Simulation summary

CaCu3(P2O7)2 [P21/c, no. 14] by r2SCAN+U => field gradient Vzz (Ca) -4.39 ×10²¹ V/m², field gradient's asymmetry (Ca) 0.51, quadrupole coupling size (Ca) 4.33 MHz, highest NQR line (Ca) 0.903 MHz
C14H32MgN10O16 [P-1, no. 2] by r2SCAN+rVV10 shifted to the HSE06 gap => onset of direct absorption at 1 per μm 3.34 eV, calculated onset above band gap 0.02 eV, onset of direct absorption at 10 per μm 4.22 eV, direct absorption at 589 nm 0.00 per μm, efficiency of an ideal solar cell 0.5 μm thick by direct absorption 0.6 %
Ta2MoRh [Fm-3m] by DFT-r2SCAN => nearest neighbours (Ta–Mo) 2.76 Å, nearest neighbours (Ta–Rh) 2.76 Å
Cs2SnI5Cl [I4mm, no. 107] by r2SCAN with spin–orbit coupling => r2SCAN gap with the coupling 0.41 eV
MgCuSn [P-62m, no. 189] by DFT-r2SCAN => mean Bader charge (Mg) 1.57 e, mean Bader charge (Cu) -0.93 e, mean Bader charge (Sn) -0.64 e
ZnNiO2 [R-3m] by GW (G0W0@r2SCAN) => calculated band gap 2.95 eV
Ni7IrPt4 [P-3m1, no. 164] by DFT-r2SCAN => states at the Fermi level 0.74 per eV per atom
Sc6Ag5Ga [Cmmm, no. 65] by DFT-r2SCAN => permittivity at 633 nm (ε1) -1.3, permittivity at 633 nm (ε2) 8.5